First-principles data

| formula | space group | system | theory | remark | m_e* [m_0] |
|---|---|---|---|---|---|
| MgZr2O5 | Cmcm | - | DFT-PBEsol | - | 1.49 |
| In3GaAlSb5 | Pm | - | DFT (r2SCAN) | doubtful: the gap is so narrow that the bands may be inverted | 0.02 |
| Na4SeSO8 | F222 | - | DFT (LDA) | - | 0.68 |
| CsKRb2I2Br2 | I-4m2 | - | vdW-DF | - | 0.36 |
| SrCdSbF | P4/nmm | - | PBE+D3(BJ) | - | 0.20 |
| MgZnSi2O6 | R3 | - | DFT-PBE | - | 0.36 |
| ZnCd4S4Se | Cm | - | DFT-PBE | - | 0.12 |
| In3Ga3S2Se4 | Cm | - | r2SCAN+D3(BJ) | - | 0.17 |
| HfZrS2Se2 | - | 2D sheet | DFT-PBE | - | 0.41 |
| HfGeSi4N8 | I-4 | - | PW91 | - | 0.51 |
| CdI2-type stannic selenide | - | 2D sheet, 2 layers | r2SCAN+D3(BJ) | - | 0.31 |
| CdFeCoSb2P6O24 | R3 | - | PBE+U | - | 3.71 |
| InGaSSe | P6_3mc | - | PBE+D3(BJ) | - | 0.12 |
| BiScSb2Se2Te4 | Pm | - | DFT-PBEsol | - | 0.40 |
| Sc2AlN3 | P2_1/m | - | DFT (LDA) | doubtful: the gap is so narrow that the bands may be inverted | 0.28 |
| PbGeO3 | C2/m | - | DFT-PBEsol | - | 0.61 |